Within harmonic transition-state theory on r²SCAN+rVV10//rev-vdW-DF2, the reaction MoOCl4* → MoOCl3* + Cl* on Si-terminated tetragonal MoSi2(112) precovered with 19.4 Mo per nm² (1.24 nm² cell) (remark: the same calculation in rev-vdW-DF2 missed its lab check on clean surfaces' barriers; the surface itself rearranges; the layer rearranges into a lower form than its reference; an adsorbed state may be short-lived; it may split as it lands; the saddle has no imaginary mode on a rigid slab; an earlier saddle may be higher; may be too fast, as any rise to the separated fragments isn't counted) is found to have a lg(k_fwd/s⁻¹) at 200 °C of 12.2, a lg(k_fwd/s⁻¹) at 300 °C of 12.3 and a lg(k_fwd/s⁻¹) at 400 °C of 12.3.
the reaction Ti(CH3CH(CH3)O)4* → Ti(CH3CH(CH3)O)3* + CH3CH(CH3)O* on Al-terminated γ-TiAl(110) was studied in harmonic transition-state theory on optB88-vdW//rev-vdW-DF2 (remark: the same calculation in rev-vdW-DF2 missed its lab check on barriers), where its lg(k_fwd/s⁻¹) at 200 °C equals 4.9, its lg(k_fwd/s⁻¹) at 300 °C equals 6.4, its lg(k_fwd/s⁻¹) at 400 °C equals 7.5, its 300 °C reverse rate constant per site at unit coverages, log10(k/s⁻¹) equals 6.1 and its log10 γ at 300 °C, γ = reaction probability per gas-surface collision equals 0.0.
Pt(CH3)2* → Pt(CH2)(CH3)* + H* on Pt(111) was studied in harmonic transition-state theory on optB88-vdW//rev-vdW-DF2 (remark: the same calculation in rev-vdW-DF2 missed its lab check on barriers; a stray imaginary mode, so a lower structure may lie near), where its lg(k_fwd/s⁻¹) at 200 °C equals 6.3, its lg(k_fwd/s⁻¹) at 300 °C equals 7.4, its lg(k_fwd/s⁻¹) at 400 °C equals 8.1 and its 300 °C reverse rate constant per site at unit coverages, log10(k/s⁻¹) equals 5.7.
the dissociation of adsorbed OSiO into adsorbed SiO and O on the Al/Sc-terminated Al3Sc(111) surface was studied in harmonic transition-state theory on rev-vdW-DF2 (remark: this method missed its lab check on barriers), where its lg(k_fwd/s⁻¹) at 200 °C equals 10.0, its lg(k_fwd/s⁻¹) at 300 °C equals 10.4, its lg(k_fwd/s⁻¹) at 400 °C equals 10.7 and its 300 °C reverse rate constant per site at unit coverages, log10(k/s⁻¹) equals 8.6.
the reaction HCl* → Cl* + H* on Mo(321) precovered with 9.0 Cl per nm² (1.11 nm² cell) was studied in harmonic transition-state theory on optB88-vdW//rev-vdW-DF2 (remark: the same calculation in rev-vdW-DF2 missed its lab check on clean surfaces' barriers; the layer rearranges into a higher form than its reference, and a lower one may exist; the saddle is mainly another motion than the bond's breaking), where its lg(k_fwd/s⁻¹) at 200 °C equals 5.7, its lg(k_fwd/s⁻¹) at 300 °C equals 6.9, its lg(k_fwd/s⁻¹) at 400 °C equals 7.7, its 300 °C reverse rate constant per site at unit coverages, log10(k/s⁻¹) equals -1.3 and its base-10 logarithm of the reaction probability per incident gas molecule at 300 °C, if not blocked by the layer equals -5.1.
the dissociation step *RhCl(CO) → *RhCl + *CO on the (211) facet of Rh was studied in harmonic transition-state theory on r²SCAN+rVV10//rev-vdW-DF2 (remark: the same calculation in rev-vdW-DF2 missed its lab check on barriers; the slab's lower magnetic state isn't used), where its lg(k_fwd/s⁻¹) at 200 °C equals 9.9, its lg(k_fwd/s⁻¹) at 300 °C equals 10.4, its lg(k_fwd/s⁻¹) at 400 °C equals 10.8 and its 300 °C reverse rate constant per site at unit coverages, log10(k/s⁻¹) equals 9.0.
the reaction Ta(N(CH3)2)(NH2)* + H* → Ta(NH2)* + HN(CH3)2* on N-terminated ε-TaN(10-11) was studied in harmonic transition-state theory on optB88-vdW//rev-vdW-DF2 (remark: the same calculation in rev-vdW-DF2 missed its lab check on barriers), where its log₁₀(k_1/s⁻¹), forward step, per site with θ = 1 for each adsorbed reactant, T = 200 °C equals -11.4, its log₁₀(k_1/s⁻¹), forward step, per site with θ = 1 for each adsorbed reactant, T = 300 °C equals -7.1, its log₁₀(k_1/s⁻¹), forward step, per site with θ = 1 for each adsorbed reactant, T = 400 °C equals -4.0 and its 300 °C reverse rate constant per site at unit coverages, log10(k/s⁻¹) equals 3.2.
the reaction Al(CH3CH(CH2)CH3)(Cp)* → Al(Cp)* + CH3CH(CH2)CH3* on Al-terminated θ-CuAl2(001) was studied in harmonic transition-state theory on r²SCAN+rVV10//rev-vdW-DF2 (remark: the same calculation in rev-vdW-DF2 missed its lab check on barriers; a bond is so stretched that an adsorbate may be little more than its pieces; the path may not begin at the reactant's pose), where its lg(k_fwd/s⁻¹) at 200 °C equals 8.1, its lg(k_fwd/s⁻¹) at 300 °C equals 9.2 and its lg(k_fwd/s⁻¹) at 400 °C equals 9.9.
Within harmonic transition-state theory on optB88-vdW//rev-vdW-DF2, breakdown of CH2C(CH2)N already adsorbed on Ni/Si-terminated NiSi(111) into CH2CN* and CH2* (remark: the same calculation in rev-vdW-DF2 missed its lab check on barriers; the surface itself rearranges) is found to have a lg(k_fwd/s⁻¹) at 200 °C of -7.6, a lg(k_fwd/s⁻¹) at 300 °C of -4.0, a lg(k_fwd/s⁻¹) at 400 °C of -1.4 and a 300 °C reverse rate constant per site at unit coverages, log10(k/s⁻¹) of -2.0.
the reaction Ti(NH)Cl3* → TiCl3* + NH* on N/Ti-terminated TiN(100) was studied in harmonic transition-state theory on RPBE//rev-vdW-DF2, where its lg(k_fwd/s⁻¹) at 200 °C equals -13.5, its lg(k_fwd/s⁻¹) at 300 °C equals -8.9, its lg(k_fwd/s⁻¹) at 400 °C equals -5.7 and its 300 °C reverse rate constant per site at unit coverages, log10(k/s⁻¹) equals 4.5.
the elementary step (CH3)2NNH2* → CH3N(CH2)NH2* + H* on β-Mo2N(001) (Mo/N termination) was studied in harmonic transition-state theory on RPBE//rev-vdW-DF2, where its lg(k_fwd/s⁻¹) at 200 °C equals 5.4, its lg(k_fwd/s⁻¹) at 300 °C equals 6.6, its lg(k_fwd/s⁻¹) at 400 °C equals 7.5, its 300 °C reverse rate constant per site at unit coverages, log10(k/s⁻¹) equals 2.8 and its log10 γ at 300 °C, γ = reaction probability per gas-surface collision equals -7.5.
Within harmonic transition-state theory on RPBE//rev-vdW-DF2, surface decomposition of CH3NH2* to CH2NH2* + H* on the Al termination of Al3Ta(110) is found to have a lg(k_fwd/s⁻¹) at 200 °C of -4.5, a lg(k_fwd/s⁻¹) at 300 °C of -1.6, a lg(k_fwd/s⁻¹) at 400 °C of 0.5 and a log10 γ at 300 °C, γ = reaction probability per gas-surface collision of -13.4.
Within harmonic transition-state theory on RPBE//rev-vdW-DF2, the reaction CNH2* → CNH* + H* on Al-terminated Al3Ti(110) is found to have a lg(k_fwd/s⁻¹) at 200 °C of 2.9, a lg(k_fwd/s⁻¹) at 300 °C of 4.7, a lg(k_fwd/s⁻¹) at 400 °C of 6.0 and a 300 °C reverse rate constant per site at unit coverages, log10(k/s⁻¹) of 5.1.
the reaction RuH* → Ru* + H* on Al-terminated RuAl(100) was studied in harmonic transition-state theory on rev-vdW-DF2 (remark: this method missed its lab check on barriers), where its lg(k_fwd/s⁻¹) at 200 °C equals 5.2, its lg(k_fwd/s⁻¹) at 300 °C equals 6.5, its lg(k_fwd/s⁻¹) at 400 °C equals 7.4 and its 300 °C reverse rate constant per site at unit coverages, log10(k/s⁻¹) equals 9.0.
Within harmonic transition-state theory on optB88-vdW//rev-vdW-DF2, the conversion of adsorbed CH3C(C)CHC(C)CH2 and adsorbed oxygen into adsorbed CH3C(C)CHC(C)CH and adsorbed OH on Ru(0001) (remark: the same calculation in rev-vdW-DF2 missed its lab check on barriers) is found to have a log₁₀(k_1/s⁻¹), forward step, per site with θ = 1 for each adsorbed reactant, T = 200 °C of -5.1, a log₁₀(k_1/s⁻¹), forward step, per site with θ = 1 for each adsorbed reactant, T = 300 °C of -1.9, a log₁₀(k_1/s⁻¹), forward step, per site with θ = 1 for each adsorbed reactant, T = 400 °C of 0.4 and a 300 °C reverse rate constant per site at unit coverages, log10(k/s⁻¹) of 5.9.
Within harmonic transition-state theory on rev-vdW-DF2, the reaction SiF* + H* → HF* + Si* on Si-terminated C49-TiSi2(021) (axes a < c < b) (remark: this method missed its lab check on barriers) is found to have a log₁₀(k_1/s⁻¹), forward step, per site with θ = 1 for each adsorbed reactant, T = 200 °C of -9.6, a log₁₀(k_1/s⁻¹), forward step, per site with θ = 1 for each adsorbed reactant, T = 300 °C of -5.6, a log₁₀(k_1/s⁻¹), forward step, per site with θ = 1 for each adsorbed reactant, T = 400 °C of -2.8 and a 300 °C reverse rate constant per site at unit coverages, log10(k/s⁻¹) of 8.3.
Within harmonic transition-state theory on RPBE//rev-vdW-DF2, breakdown of Al(C2H5)F already adsorbed on Al/Ir-terminated IrAl(110) into AlF* and C2H5* is found to have a lg(k_fwd/s⁻¹) at 200 °C of 2.7, a lg(k_fwd/s⁻¹) at 300 °C of 4.4, a lg(k_fwd/s⁻¹) at 400 °C of 5.6 and a 300 °C reverse rate constant per site at unit coverages, log10(k/s⁻¹) of 4.6.
Within harmonic transition-state theory on RPBE//rev-vdW-DF2, the reaction Ir(CH2CHCH2)(CH2CCH2)* → Ir(CH2CHCH2)* + CH2CCH2* on Ir(111) is found to have a lg(k_fwd/s⁻¹) at 200 °C of 11.3, a lg(k_fwd/s⁻¹) at 300 °C of 11.7, a lg(k_fwd/s⁻¹) at 400 °C of 12.0 and a 300 °C reverse rate constant per site at unit coverages, log10(k/s⁻¹) of 9.2.
Within harmonic transition-state theory on optB88-vdW//rev-vdW-DF2, the decomposition step of surface-bound cyclic CH(SiH)CHCHCHCH to cyclic CH(Si)CHCHCHCH plus adsorbed H on Co/Si-terminated CoSi(100) (remark: the same calculation in rev-vdW-DF2 missed its lab check on barriers) is found to have a lg(k_fwd/s⁻¹) at 200 °C of 10.4, a lg(k_fwd/s⁻¹) at 300 °C of 10.9 and a lg(k_fwd/s⁻¹) at 400 °C of 11.3.
the decomposition of surface-bound SiH3SiH2SiH2 to surface-bound SiH3SiH2 and SiH2 on silicon-terminated Mo5Si3(110) was studied in harmonic transition-state theory on rev-vdW-DF2 (remark: this method missed its lab check on barriers; a bond is so stretched that an adsorbate may be little more than its pieces), where its lg(k_fwd/s⁻¹) at 200 °C equals 8.2, its lg(k_fwd/s⁻¹) at 300 °C equals 9.0 and its lg(k_fwd/s⁻¹) at 400 °C equals 9.6.
Within harmonic transition-state theory on RPBE//rev-vdW-DF2, the reaction WOCl3* → WOCl2* + Cl* on W(110) (remark: further bonds break past the saddle) is found to have a lg(k_fwd/s⁻¹) at 200 °C of 7.4, a lg(k_fwd/s⁻¹) at 300 °C of 8.3, a lg(k_fwd/s⁻¹) at 400 °C of 9.0 and a 300 °C reverse rate constant per site at unit coverages, log10(k/s⁻¹) of 5.2.
Within harmonic transition-state theory on rev-vdW-DF2, surface decomposition of C2H5* to CH3CH* + H* on the Si termination of CoSi2(111) (remark: this method missed its lab check on barriers) is found to have a lg(k_fwd/s⁻¹) at 200 °C of 6.6, a lg(k_fwd/s⁻¹) at 300 °C of 7.6, a lg(k_fwd/s⁻¹) at 400 °C of 8.3 and a 300 °C reverse rate constant per site at unit coverages, log10(k/s⁻¹) of 9.8.
Within harmonic transition-state theory on optB88-vdW//rev-vdW-DF2, the reaction HCl* + O* → OH* + Cl* on Al/Co-terminated CoAl(110) (remark: the same calculation in rev-vdW-DF2 missed its lab check on barriers) is found to have a log₁₀(k_1/s⁻¹), forward step, per site with θ = 1 for each adsorbed reactant, T = 200 °C of 11.6, a log₁₀(k_1/s⁻¹), forward step, per site with θ = 1 for each adsorbed reactant, T = 300 °C of 11.6, a log₁₀(k_1/s⁻¹), forward step, per site with θ = 1 for each adsorbed reactant, T = 400 °C of 11.7 and a 300 °C reverse rate constant per site at unit coverages, log10(k/s⁻¹) of 3.1.
Within harmonic transition-state theory on rev-vdW-DF2, the conversion of adsorbed CCCHCHO and adsorbed oxygen into adsorbed CCCHCO and adsorbed OH on Cu(111) (remark: this method missed its lab check on barriers) is found to have a log₁₀(k_1/s⁻¹), forward step, per site with θ = 1 for each adsorbed reactant, T = 200 °C of -0.6, a log₁₀(k_1/s⁻¹), forward step, per site with θ = 1 for each adsorbed reactant, T = 300 °C of 1.7, a log₁₀(k_1/s⁻¹), forward step, per site with θ = 1 for each adsorbed reactant, T = 400 °C of 3.4 and a 300 °C reverse rate constant per site at unit coverages, log10(k/s⁻¹) of 3.3.